{"compound": "α-quartz SiO2", "space_group": "P3221, No. 154", "system": "Si self-interstitial, charge +2, atom: Si with 4 O at 1.58 to 1.78 Å, part of the defect", "method": "r2SCAN ΔSCF", "remark": "such values missed their lab check; the frozen core may make Si's shifts 10 to 20% too large", "binding-energy shift of the Si 2p photoemission peak from its position in the defect-free material [eV]": 2.31, "initial-state contribution to the Si 2p core-level shift relative to the perfect crystal [eV]": 2.44, "final-state contribution to the Si 2p core-level shift relative to the perfect crystal [eV]": -0.13}